DFT results

crystal  symmetry  theory  result
hexagonal GaZn5  P-6m2  HSE12s  calculated bandgap energy 0.0 eV
triclinic GaPSSe3  P1  DFT (LDA)  calculated bandgap energy 1.1 eV
monoclinic SnGe3Se2Te2  Cm  DFT-PBEsol  E_f -0.2 eV/atom
tetragonal Rh2Au3  I4/mmm  PBEsol+SOC  N(E) within ~0.2 eV of E_F 1.268 states/eV per atom; maximum atom-resolved spin moment 0.517 μ_B; highest atom-resolved orbital moment m_L in absolute value 0.030 μ_B